Computed values

Compound, Space group, System, Theory, Result
Pb₂TiSnO₆, "P4/mmm, tetragonal", -, PBE, density ρ 8.497 g/cm3; ⟨dNN⟩ 2.156 Å; lattice parameter a 4.054 Å; lattice constant c 8.052 Å; average Pb-site bond length (12 nearest neighbors) 2.860 Å
Cr₂NbN₃, "Immm, orthorhombic", -, PBEsol, average volume per atom 9.2 A^3/atom
AuCu5I6, P3m1, +1% biaxial strain in the (11-20) plane, PBEsol, lattice parameter a 4.266 Å; lattice constant c 21.43 Å; density ρ 6.342 g/cm3; ⟨dNN⟩ 2.602 Å; distance from copper to the closest atom in its first coordination shell 2.582 Å; maximum distance from Cu to its first-shell neighbors 2.608 Å
Pb₃Se₂Te, "I4/mmm, tetragonal", -, PET-OMat-S (machine-learned potential), ΔHf -0.50 eV atom⁻¹
Sn₂Ge₃SeTe₄, "Cm, monoclinic", -, PET-MAD-S 1.6 (machine-learned potential), ΔHf -0.14 eV atom⁻¹
ScGaInAlO₆, "Cm, monoclinic", -, PET-MAD-S 1.6 (machine-learned potential), average volume per atom 11.8 A^3/atom
NiPd, P-3m1, -1% uniaxial strain along [11-20], PBE, lattice constant c 12.87 Å; density ρ 10.33 g/cm3; ⟨dNN⟩ 2.551 Å; distance from palladium to the closest atom in its first coordination shell 2.632 Å; maximum distance from Pd to its first-shell neighbors 2.840 Å; mean transverse strain ε_trans 0.326 %
In₃Ga₂P₄As, "R3m, rhombohedral", -, GFN1-xTB (tight binding), arithmetic mean of the Voigt and Reuss shear moduli 29.40 GPa; VRH Young's modulus 77.15 GPa; second-order elastic constant C11 108.9 GPa; second-order elastic constant C12 47.35 GPa; second-order elastic constant C13 44.39 GPa; second-order elastic constant C33 127.0 GPa